DFT results

[r2SCAN] tetragonal BeLi₂Cl₄ (beryllium lithium chloride) (I4̄2m), constrained to the BeLi₂Br₄ lattice: average nearest-neighbor distance = 2.202 angstrom, avg. 1NN shell distance (Cl site) = 2.063 angstrom
[r2SCAN] ZnTeO4 (P2/c), on the lattice of ZnWO4: lowest zone-center optical phonon frequency (negative if imaginary) = 128.7 cm-1
[PBEsol+DMFT] MoAu (Pmmn): largest long-lived d-shell local moment in the paramagnetic state = 0.102 Bohr magnetons, largest unscreened (instantaneous) d-shell local moment = 1.769 Bohr magnetons, mass enhancement factor = 1.116
[HSE06] LaAgBi2 (P4/nmm): V/N = 28.3 Å^3/atom
[rMS-RPBEl] tetragonal TaNi₂B₂ (tantalum nickel boride) (I4/mmm): DOS within ~0.2 eV of EF = 0.566 states/eV per atom
[HSE06] monoclinic thallium(III) selenide (C2/c): calculated band gap Eg = 0.00 eV
[PBEsol] tetragonal Pt₂AuCu₅ intermetallic (I4/mmm) (remark: without LO-TO splitting): highest phonon wavenumber at q = 0 (without LO–TO splitting) = 246 cm-1
[N12-SX] orthorhombic Zr₂ZnAl intermetallic (Cmmm): DOS within ~0.2 eV of EF = 0.498 states/eV per atom, Fermi velocity averaged over the Fermi surface = 4.383 10⁵ m/s